First-principles data

α-quartz GeO2, V(Ge)^0, supercell of 27 atoms
functional: DFT (LDA)
net μ_spin per cell: 4 μB

ordered Ge1.5Si1.5N4 (R3), Sb(Ge), 1 of 6 replaced
functional: DFT (LDA)
net μ_spin per cell: 0.912 μB
largest local spin magnetic moment μ_spin: 0.162 μB

Al1 As2 Ga2 P1 (I-4m2), V(Al)^0, 30-atom supercell, +2% in-plane biaxial strain, (001)-oriented in the ordered crystal's frame
functional: RPBE
remark: doubtful: the moment doesn't fit the electron count, so bands are partly filled on this k-mesh
net μ_spin per cell: 0.757 μB
largest local spin magnetic moment μ_spin: 0.049 μB

Bi1 Sb2 Sc1 Te6, Bi(Te)^0 (site 5 of 6) in a sheet, supercell of 20 atoms
functional: DFT-HSE06
remark: doubtful
net μ_spin per cell: 0.500 μB
largest local spin magnetic moment μ_spin: 0.113 μB

Bi2 Mn1 Te4, Sn(Bi) in a sheet, 25% Sn substitution
functional: LDA (VWN)
net μ_spin per cell: 9.078 μB
largest local spin magnetic moment μ_spin: 4.225 μB

TiO2-II, V(Ti)^0, supercell of 24 atoms
functional: DFT-PBEsol
net μ_spin per cell: 4 μB
largest local spin magnetic moment μ_spin: 0.541 μB

LiAlS2 (P3m1), Sn substituting for Al, 1 in 9
functional: DFT-r2SCAN
net μ_spin per cell: 1 μB
largest local spin magnetic moment μ_spin: 0.245 μB

HfTiO4 (C2/m), neutral Hf vacancy, 36-atom cell
functional: DFT-PBEsol
remark: doubtful
net μ_spin per cell: 2 μB
largest local spin magnetic moment μ_spin: 0.392 μB

BaSrTi2O6 (P4mm), neutral O vacancy (site 4 of 4), 30-atom cell
functional: DFT-PBE
remark: doubtful: the moment doesn't fit the electron count, so bands are partly filled on this k-mesh
net μ_spin per cell: 1.019 μB
largest local spin magnetic moment μ_spin: 0.091 μB

Al1 I4 Na1 (Pnma), V(I)^0 (site 1 of 3), supercell of 24 atoms
functional: PW91
net μ_spin per cell: 1 μB
largest local spin magnetic moment μ_spin: 0.208 μB

Cr3 Li1 O8 (Pnnm), V(Cr)^0 (4-fold site), supercell of 48 atoms
functional: DFT-PBEsol
remark: not the ground state
net μ_spin per cell: 6 μB
largest local spin magnetic moment μ_spin: 2.031 μB

F6 O4 Pb1 Zr3 (Fm-3m), O(i)^0, supercell of 28 atoms
functional: DFT-PBEsol
remark: doubtful: the moment doesn't fit the electron count, so bands are partly filled on this k-mesh
net μ_spin per cell: 1.807 μB
largest local spin magnetic moment μ_spin: 1.211 μB